DFT results

(010)-oriented Cd4S3Se surface (space group Cm, #8), 6.4 Å film; PET-MAD-S 1.6+D3(BJ) (machine-learned potential); E_surf: 0.5 J/m²